| Crystal | Space group | Case | Method | Remark | Energy relative to the unstrained cell [meV/atom] |
|---|---|---|---|---|---|
| V3CrO8 | Cmmm | ε_biax = +0.5% in the (001) plane | revPBE | doubtful: it includes the strain energy of another functional's geometry | -2.861 |